Computed values

At the PBE level, Mn2CoPd (P4/mmm) shows a volume of 13 Å³ per atom. According to PBE+D3(BJ), aluminum fluoride oxide (Pmmn) (remark: without LO-TO splitting) has a highest phonon wavenumber at q = 0 (without LO–TO splitting) of 826 cm-1.